Simulation summary

Q: What does vdW-DF3-opt1 give for the (001) surface of RbAuCdS2 (Pcca) (7.0 Å film)?
A: The ionization energy is 4.94 eV.

Q: What does vdW-DF2 give for a tetragonal RhPtNi2(110) slab (P4mm) (slab thickness = 7.5 Å)?
A: The magnetization M is 0.49 μB/atom.

Q: What does AM05 give for a neutral Pd vacancy (site 5 of 5) in ZrPd14In (P4/mmm) (32-atom cell)?
A: The electronic density of states near the Fermi level (within about 0.4 eV) is 1.058 states/eV per atom.

Task: estimate the PBEsol result for trigonal ordered Ta0.5Nb0.5MoC (P3m1).
Answer: electronic density of states near the Fermi level (within about 0.4 eV) 0.379 states/eV per atom

Task: estimate the HSE06 result for a monoclinic Ga2AlBAs4(010) slab (Cm) (slab thickness = 7.7 Å).
Answer: mean nearest-neighbour distance 2.249 Å, slab thickness between the outermost nuclei 6.703 Å and smallest interatomic separation 2.045 Å

Q: What does HSE06 give for a rhombohedral CdIn4As4Se(11-20) slab (R3m) (slab thickness = 8.6 Å)?
A: The surface formation energy is 0.48 J m⁻².

Q: What does r2SCAN give for trigonal PdAuNiSn2 (P3m1)?
A: The formation energy is -0.24 eV per atom.

Q: What does HSE06 give for Ba2S5O (C2) (remark: doubtful: two programs disagree under PBEsol)?
A: The unit-cell edge length c is 7.613 Å.

Q: What does r2SCAN give for an orthorhombic Mn2ZrWO8(010) slab (Cmmm) (slab thickness = 10.5 Å) (remark: not the ground state)?
A: The magnetization M is 0.67 μB/atom.

Q: What does r2SCAN give for a Pb(Al) center (8-fold site) in rhombohedral RhCo2NiAl4 (R-3m) (doped with 6.25% lead)?
A: The electronic density of states near the Fermi level (within about 0.4 eV) is 0.256 states/eV per atom, the degree of spin polarisation around EF is 23.61 %, the net spin magnetization integrated over the cell is 7.972 μB and the largest atomic spin magnetic moment is 1.056 μB.

Q: What does HSE06 give for a neutral Vac(Rh) center in triclinic Rh2Cu5 (P-1) (28-atom simulation cell)?
A: The electronic density of states near the Fermi level (within about 0.4 eV) is 0.492 states/eV per atom.

Q: What does r2SCAN give for a Cu(Mg) center in tetragonal ordered Mg0.5Cd0.5S (P-4m2) (on 1 of 8 sublattice sites)?
A: The net spin magnetization integrated over the cell is 1 μB and the largest atomic spin magnetic moment is 0.455 μB.